Calculated properties

HSE06 on r2SCAN+rVV10 geometries run on 2H-WSe2:P (P63/mmc, [P] = 6.7×10²⁰ cm⁻³, 2.08% of Se sites), bulk layered compound, periodic impurities in the neutral charge state, lattice vectors from r2SCAN+rVV10 before doping, SOC off (remark: this method missed its lab check; the sampled k-points may miss some valleys) finished: optical effective mass of the valence-band holes = 0.799 m_e, unscreened free-carrier plasma energy = 1.08 eV
optB88-vdW//rev-vdW-DF2 run on the reaction SiI3OC(CH3)(CHC(CH3)(O))* → acac* + SiI3* on Ni/Si-terminated NiSi(010) (axes b < a < c), acac: acetylacetonate (remark: the same calculation in rev-vdW-DF2 missed its lab check; it probably has a faster way to split; only an estimate, as no saddle converged) finished: energy of the activated complex relative to the reactant in the gas phase = -2.77 eV